We ran HSE06 hybrid DFT on an ultrathin sheet of ordered CrTeBr₀.₅I₀.₅ (remark: doubtful) and found that its work function is 5.73 eV. When a (110) slab of CoPd₂Al₃ (#123) (8.2 Å film) is calculated with HSE06 hybrid DFT (remark: doubtful), the work function is 4.87 eV.